compound & symmetry & system & method & remark & result \\
\hline
amorphous In-Ga-Zn oxide (In:Ga:Zn = 10:1:1) & - & O atom (bonded to 3 In and 1 Zn; 3.60 Å from the defect) at an O vacancy (charge 0; the missing O was bonded to 2 In and 1 Ga; nearest metals Ga at 1.8 Å, In at 2.1 Å, In at 2.6 Å, In at 3.1 Å and In at 3.2 Å) & LAK on r²SCAN geometries & such values missed their lab check; a learned potential made the glass; it may ionize in a larger cell & electric quadrupole coupling constant C_Q of the O-17 nucleus 1.82 MHz \\
F-terminated α-Al$_{2}$O$_{3}$(0001) (15.3 F/nm²) & - & ligand transfer F* + SiCl2(CH3)2 → Cl* + SiFCl(CH3)2, which hands Cl to a top Al atom (originally bonded to 3 O and 3 F), 1.37 nm² supercell & r²SCAN+rVV10 & - & ΔZPE of activation from the adsorbed state -0.06 eV; ΔZPE of the transition state relative to the separated reactants -0.06 eV; zero-point correction to the adsorption energy before reaction 0 eV \\
Si-O cleavage by aqueous acetic acid in a Si(OSiH$_{3}$)(OH)$_{2}$-OSiH$_{3}$ cluster representing SiO$_{2}$ & - & explicit solvation by 3 further H2O, 1 mol dm⁻³ etchant, by an associative mechanism & LC-ωPBE-D3(BJ)/SMD//B3LYP-D4 & this method missed its lab check & free energy of activation ΔG$_{act}$ (25 °C, max. rise from reactants or any prior minimum) 82.8 kJ mol⁻¹; log10(k$_{Eyring}$/s⁻¹) per bond at 25 °C with 1 mol/L etchant -1.7 \\
single Cu adatom on a single pseudomorphic layer of Pt on Ru(0001) & - & - & transition-state theory on PBEsol with r²SCAN+rVV10's prefactor & not checked against measurements; the added element's arrangement is assumed; only a scale, as the barrier is under 3 kT & single-path hopping rate in the most favorable direction at 400 °C 2e+11 s⁻¹ \\
the first transition state in the aqueous cleavage of the Si-N bond of Si(NHSiH3)3-NH2 (a cluster model of silicon nitride) by HF2⁻ & - & 3 further explicit waters, etchant at 1 mol/L, associative path; at this point: Si-F forms & B3LYP-D4/C-PCM & - & Si-N bond distance (bond to the leaving group) 1.840 angstrom; magnitude of the unstable-mode frequency 72 cm-1; length of the partially formed Si-F bond 2.403 angstrom; ∠(incoming group···central atom–leaving group) 76 deg \\
amorphous SiO2 with 4.1 OH per nm² & - & reaction O-[C5H13O2Si]* + Ru(EtCp)(dmpd) → O-Ru(EtCp)* + [C5H13O2Si]dmpd (Ru(EtCp)(dmpd) = (2,4-dimethylpentadienyl)(ethylcyclopentadienyl)ruthenium) at a full inhibitor layer of trimethoxy(propyl)silane (bound by Si(nPr)(OMe)3 + H* → SiC5H13O2* + CH4O; 2.8 per nm²), 1.45 nm² cell, gas at 10 Pa & transition-state theory on ωB97M-V//r²SCAN+rVV10 & not checked against measurements; a structure isn't fully relaxed; from a constrained structure, not a true saddle; one patch of a glass that a learned potential made; the final products' energy is unknown; the slab has a lower form; with estimated vibrations & log10 of the site-normalized net reaction rate in s⁻¹ at 150 °C, with competing channels neglected -59.4; log10 of the site-normalized net reaction rate in s⁻¹ at 250 °C, with competing channels neglected -48.3; log10 of the site-normalized net reaction rate in s⁻¹ at 350 °C, with competing channels neglected -40.8 \\
N in an interstitial site of the Σ3 (111)[1$\bar{1}$0] symmetric tilt boundary of CsCl-type NiAl & - & 1.76 at/nm² of solute & PBEsol + Landauer transport & the same calculation in r2SCAN missed its lab check on pure metals' clean boundaries; may not be converged & excess specific resistance relative to the clean boundary 0.134 fΩ m²; RA 0.814 fΩ m²; R̄ 46.9 %; Landauer G/A 0.5760 ×10¹⁵ S/m² \\
BaPtGe$_{3}$ & No. 107 & structure optimized with r2SCAN & HSE06 hybrid DFT & - & ρ₀λ product along a (constant mean free path approximation) 16.4 ×10⁻¹⁶ Ω m²; (ρ₀λ)_c, constant mean free path 22.3 ×10⁻¹⁶ Ω m²; ρλ product (constant mean free path, from the direction-averaged conductivity) 18.0 ×10⁻¹⁶ Ω m² \\
cubic diamond (carbon) & - & complex formed by a substitutional Sn dopant and an interstitial H atom, charge +1, atom: Sn with 7 C at 1.88 to 2.57 Å, part of the defect & r²SCAN ΔSCF & such values missed their lab check, which had only other elements & ΔE$_{B}$(Sn 3d) relative to Sn_C (q = 0) 1.81 eV; initial-state term of ΔE$_{B}$(Sn 3d) (reference: Sn on the C site, defect charge 0) 1.78 eV; final-state contribution to the Sn 3d core-level shift relative to Sn on the C site in charge state 0 0.03 eV \\
(314) twin boundary in C11b WSi$_{2}$ & - & - & LAK + Landauer transport & the same calculation in r2SCAN missed its lab check on pure metals' clean boundaries; sensitive to the cell, as the crystal has few channels & RA 7.94 fΩ m²; R̄ 53.1 %; Landauer G/A 0.06687 ×10¹⁵ S/m² \\
In-Ga-Zn oxide (amorphous, 2:2:1 metal atomic ratio) & - & O atom (bonded to 1 In, 1 Ga and 1 Zn; 3.50 Å from the defect) at interstitial H (charge -1; as a hydroxyl; nearest metals Ga at 2.4 Å, Zn at 2.6 Å, Zn at 2.6 Å, In at 2.8 Å and Ga at 2.9 Å) & r2SCAN meta-GGA & not checked against measurements; a learned potential made the glass; it may ionize in a larger cell; metals trap two of the electrons, and in HSE06 such forms are almost never as stable as charge +1; without the cell's charged background, about 0.2 eV higher per unit of positive charge; with the core hole its sign may differ & initial-state O 1s core-level shift (CLS) from the mean O binding energy in the defect-free film -0.59 eV; ΔE$_{B}$(O 1s, initial state) with respect to the same site in the defect-free cell 0.01 eV \\
one Bi adatom on free-standing monolayer 1H-MoS$_{2}$ with three vacant S columns around one ring & - & adsorption configuration, supercell of 75 atoms excluding the adatom & HSE06+rVV10 on r²SCAN+rVV10 geometries & - & E$_{HOMO}$ vs. vacuum level on the side with the atom -5.92 eV; energy of the lowest unoccupied state referenced to the atom-side vacuum level -5.14 eV \\
reaction Ti(CH3CH(CH3)O)3(NH2)* + H* → Ti(CH3CH(CH3)O)2(NH2)* + CH3CH(CH3)OH* on N/Ti-terminated TiN(100) & - & - & r²SCAN+rVV10//rev-vdW-DF2 & this method puts whole depositions too far uphill & ΔE$_{rxn}$ (species adsorbed separately) 1.89 eV \\
3C-SiC & F-43m & O on C's site next to a vacancy of Si, 3C polytype, charge +1, spin 3/2, about C3v symmetry, nucleus: Si with 4 C at 1.85 to 1.89 Å, 1.85 Å from the atom with the most spin, mean of 3 alike & PBEsol on HSE06 geometries & a state with opposed spins is lower; not HSE06's ground state & net unpaired spin inside the atomic Voronoi polyhedron 0.014 electrons \\
adsorbate-free amorphous InGaZnO$_{4}$ & - & etch step (*Cl)(*O)2ZnCl → the surface without it + ZnCl2(g) (ZnCl2 leaving; once the site has reacted with 2 HCl), 1.16 nm² supercell & r²SCAN+rVV10 & not checked against measurements; one patch of a glass that a learned potential made; other bonds change too & net reaction energy after product desorption 1.95 eV \\
platinum (Pt) & No. 225 & F trapped at a vacancy, fluorine with 12 Pt in its first coordination shell & r2SCAN meta-GGA & run without spin, though r2SCAN would give the crystal moments & Bader charge on F -0.67 e; fluorine atomic volume V from Bader partitioning 9.5 Å^3 \\
Hf(NEt2)4 adsorbed on Si(100)-(2×1), with one Cl on each dimer atom & - & coverage 0.42 × 10¹⁴ cm⁻², molecular state & r²SCAN+rVV10 & the gap nearly closes, so it's sensitive to the cell and method & E$_{def}$(surface) 0.01 eV; adsorbate preparation energy 0.09 eV; adsorbate-surface interaction energy relative to the deformed fragments -0.81 eV; ΔE$_{c}$,nl on adsorption (nonlocal dispersion term) -0.62 eV \\
gas-phase oxidative addition Ir(EtCp) + NH3 → IrH(EtCp)(NH2) & - & - & PBE0-D3(BJ)//ωB97X-D3(BJ) & the same calculation in ωB97M-V missed its lab check on activation energies; strong spin-orbit coupling is left out & Δ‡H at 298 K (singlet PES, referenced to separated reactants) -84.3 kJ mol⁻¹ \\
m-Hf$_{0.5}$Zr$_{0.5}$O$_{2}$ (space group P21/c) with substitutional La at 3.12% and Al at 3.12% of cation sites plus charge-compensating vacancies at 1.56% of O sites & - & σ = 0, single SQS configuration, Hf$_{15}$Zr$_{15}$LaAlO$_{63}$ & DFT-LDA & - & mean static dielectric constant at fixed strain 18.9; smallest principal value of ε$_{r}$^S (static) 15.9; intermediate principal value of the clamped static dielectric tensor 20.0; ε$_{max}$^S (static, largest principal value) 20.9 \\
the gas-phase dissociation GaMe2(CH2SiMe3) → GaMe(CH2SiMe3) + CH3 & - & - & r²SCAN-D4//ωB97X-D3(BJ) & not checked against measurements & bond dissociation energy at 0 K 2.99 eV \\
gas-phase DEA reaction SiHFBrI + e⁻ → SiHFBr + I⁻ & - & - & r²SCAN-D4//ωB97X-D3(BJ) & not checked against measurements & E$_{th}$ (thermochemical, 0 K) 0.12 eV \\
polar orthorhombic (Pca21) Hf0.5Zr0.5O2 with La on 6.25% of the cation sites, Si on 3.12% of the cation sites and compensating vacancies on 1.56% of the O sites & - & stress-free, one quasi-random Zr15Hf14La2SiO63 cell, uniform polarization reversal with oxygen crossing the cation planes, through Pbcm & r²SCAN+rVV10 & this method missed its lab check; includes an atom's hop to another site; real films switch at far lower fields & ideal coercive field from the steepest point of the switching energy profile, forward 17.3 MV/cm; backward-switching intrinsic E$_{c}$, from the steepest gradient of the energy–polarization path 17.8 MV/cm \\
clean Si0.75Ge0.25(001)-2×1 & - & band of the wag of SiH2 bonded to two Si (mixed with the twist of SiH2 bonded to two Si; one mode per cell) at the reacting site after the step Si2H6(g) → Si2H5* + H* (at the two atoms of one dimer (bare Si and bare Si)), 2.4 nm² cell & DFT (PBEsol) & not checked against measurements; the product may have lower forms; rough, from few k-points & in-plane infrared intensity I$_{x}$ + I$_{y}$ per cell 330 km/mol \\
gaseous HfF(NH3) & - & name: amminefluorohafnium & CCSD(T)//ωB97X-D3(BJ) & not checked against measurements & vertical IE 5.98 eV; adiabatic IE 5.98 eV; vertical electron affinity EA_v 0.13 eV \\
gas-phase dissociation AlBr3(NCMe)⁻ → AlBr3⁻ + MeCN & - & NCMe: acetonitrile & ωB97M-V//ωB97X-D3(BJ) & not checked against measurements & reaction energy for dissociation at 0 K 1.06 eV \\
P substituting for Al at the coincidence interface of RuAl(110) with Si-terminated 3C-SiC(111) & - & 1 solute per 1.64 nm², 13:20 surface unit cell match, twist angle 16.1°, SiC strain 0.8% and -1.3% & r2SCAN meta-GGA & not checked against measurements; an idealized interface, with no sites tried inside the SiC; the host has moments that may be an artifact & free-surface segregation energy from a substitutional site in bulk RuAl (negative if bound), solute on the RuAl fracture surface -0.68 eV \\
HfAl & No. 63 & jump of one host Hf atom into a neighboring Hf vacancy, jump vector (0, 0, 1) in fractional coordinates, jump length 4.27 Å & LAK + a wind-force scattering model & the same calculation in r2SCAN missed its lab check; another atom leaves its site on the way; its sign is often wrong in transition metals & wind effective charge–resistivity product K for current along the hop direction (negative if the atom is pushed with the electrons) -404 micro-ohm cm \\
intermediate in the aqueous cleavage of the Si-O bond of Si(OH)3-OAl(OH)2(H2O) (a cluster model of a silicate of Al) by OH⁻ & - & 3 further explicit waters, etchant at 1 mol/L, associative path; at this point: adduct & B3LYP-D4/C-PCM & - & Si-O bond distance (bond to the leaving group) 1.944 angstrom \\
the aqueous cleavage of the Ti-O bond of Ti(OH)2F-OTi(OH)3 (a cluster model of TiO2) by water & - & 3 further explicit waters, in pure water, hydrolysis & PBE0-D3(BJ)/SMD//B3LYP-D4 & this method missed its lab check; includes the metal's uptake of water; the metal may hold too few waters; forms with a further bridge, which can be much lower, were left out & relative Gibbs energy of the pre-reactive complex (25 °C, separated reactants as zero) -5.0 kJ mol⁻¹; free energy barrier to Ti–O bond breaking measured from the isolated reactants at 25 °C 35.9 kJ mol⁻¹; Gibbs free energy of the product complex relative to the separated reactants at 25 °C 22.5 kJ mol⁻¹ \\
gas-phase reaction Ta(NEtMe)5 + H2S → Ta(NEtMe)4(SH) + HNEtMe & - & - & r²SCAN-D4//PBE0-D3(BJ) & not checked against measurements & ΔH$_{rxn}$ at 298 K -40.4 kJ mol⁻¹ \\
clean (10$\bar{1}$0)-oriented AlN surface & - & surface Al atom (bonded to 3 N, and to Cl of the adsorbate; level with the adsorbate-free surface's top heavy atom; Al-N 1.78 to 1.90 Å, Al-adsorbate Cl 2.36 Å; one of 2 alike) beside intact adsorbed HfCl4, 1.08 nm⁻² coverage & r²SCAN ΔSCF on r²SCAN+rVV10 geometries & its lab check passed, but had no case like this & Al 2p3/2 CLS relative to the substrate component 0.56 eV; initial-state term of ΔE$_{B}$(Al 2p3/2) relative to the substrate line 0.44 eV; final-state (screening) contribution to the Al 2p3/2 binding energy shift from the substrate line 0.12 eV \\
silver subfluoride (Ag$_{2}$F) & - & structure optimized with r2SCAN & PBEsol + Boltzmann transport with a constant mean free path & the same calculation in r2SCAN missed its lab check; so anisotropic that a polycrystal's value can lie far from the mean & single-band carrier concentration at 295 K from the absolute value of the mean R$_{H}$ 3.05 ×10²² cm⁻³; Hall mobility per nm of mean free path at 295 K 0.886 cm² V⁻¹ s⁻¹ \\